First-principles data

C10H14MgN4O8 (space group P-1, #2), external pressure of 1 GPa; DFT-LDA (remark: doubtful); orientationally averaged effective hole mass (harmonic average) 7.131 m₀
MgIn2Se2Te2 (space group C2, #5), -1.2% biaxial strain parallel to (001); OFR2; orientationally averaged effective hole mass (harmonic average) 0.304 m₀
NaSr2Fe2N3 (space group Cc); r2SCAN meta-GGA (remark: doubtful); orientationally averaged effective hole mass (harmonic average) 1.220 m₀
Cu2SiSe3 (space group P21/c, #14), +0.75% biaxial strain parallel to (001); r2SCAN meta-GGA; orientationally averaged effective hole mass (harmonic average) 1.201 m₀
anti-K2NiF4-type Ca4Bi2O, uniaxial strain ε = +1% along [100]; r2SCAN meta-GGA; orientationally averaged effective hole mass (harmonic average) 0.227 m₀; total energy per atom referenced to zero strain 0.662 meV/atom; uniaxial stress (tension positive) 0.890 GPa
CaGe2Te3 (space group Immm, #71); GGA-PBEsol; orientationally averaged effective hole mass (harmonic average) 0.093 m₀
HfZr2S3Se3 (space group R3, #146), -1.5% [11-20] uniaxial strain, lateral dimensions fixed; r²SCAN+D3(BJ); orientationally averaged effective hole mass (harmonic average) 0.318 m₀; total energy per atom referenced to zero strain 2.398 meV/atom; uniaxial stress (tension positive) -2.060 GPa
Rb3SbF6 (space group R3, #146), +1% biaxial strain parallel to (0001); PBEsol+D3(BJ) (remark: doubtful); orientationally averaged effective hole mass (harmonic average) 7.180 m₀
ordered Sn0.5Ge0.5O2 (space group Cmmm, #65), +2.4% (100) biaxial strain, out-of-plane dimension fixed; vdW-DF-C09 (remark: doubtful: the gap is so narrow that the bands may be inverted); orientationally averaged effective hole mass (harmonic average) 1.453 m₀
Cd4SSe2Te (space group I-42m, #121); r2SCAN meta-GGA; orientationally averaged effective hole mass (harmonic average) 0.263 m₀; Voigt–Reuss–Hill shear modulus 15.39 GPa; Hill-averaged Young's modulus 41.93 GPa; C11 62.57 GPa; C12 44.95 GPa
Al6NP4As (space group P3m1, #156); r2SCAN meta-GGA; orientationally averaged effective hole mass (harmonic average) 0.376 m₀; Voigt–Reuss–Hill shear modulus 37.54 GPa; Hill-averaged Young's modulus 99.52 GPa; C11 136.3 GPa; C12 88.38 GPa
C12H12N2Te2 (space group P-1, #2), external pressure of 6 GPa; r²SCAN+D3(BJ); orientationally averaged effective hole mass (harmonic average) 0.798 m₀